PBE0 gives the Ge_Si-O_N associate in beta-Si3N4 a transition level above valence band (+1/-1) of 3.36 eV.

r2SCAN predicts that V_O^{0} in rhombohedral LaRbO2 in R-3m (O-rich) has a defect formation energy of 6.76 eV.

HSE06 gives the Zn_Ga-V_Ga associate in zinc-blende GaP in F-43m (remark: the host may rearrange around Zn_Ga–v_Ga(-2); Zn_Ga–v_Ga can rearrange into a lower defect) a transition level above valence band (-2/-3) of 1.14 eV and a transition level below conduction band (-2/-3) of 1.10 eV.

r2SCAN+rVV10 with HSE06 band edges predicts that Cl_O in triclinic C14H11LiO4 in P-1 (site 2i at 0.34 0.28 0.1, in equilibrium with the phases into which the crystal would decompose) has a formation energy with Fermi level in mid gap of 2.21 eV.

r2SCAN gives the antifluorite Rh2As(100) surface (outermost layer 2 Rh, subsurface As and, on the other side, outermost layer As, subsurface 2 Rh) a mean surface energy of 1.87 J/m² and a mean tensile surface stress averaged over directions of 2.7 N/m.

r2SCAN gives the triclinic ordered Ga0.5Al1.5O3(100) surface in P-1 (outermost layer 2 O, subsurface 2 Al, from the bulk band edges) an electron affinity of 3.70 eV.

r2SCAN with HSE06 band edges predicts that F_O in rhombohedral WCa3O6 in R-3 (site 18f at 0.03 0.19 0.4, in the growth that favours it most) (remark: further charges may be stable) has a formation energy with Fermi level in mid gap of -0.55 eV.

r2SCAN with HSE06 band edges gives V_O in trigonal AgAsTeO6 in P-31c (in equilibrium with the phases into which the crystal would decompose) (remark: further charges may be stable) a formation energy with Fermi level in mid gap of 1.44 eV.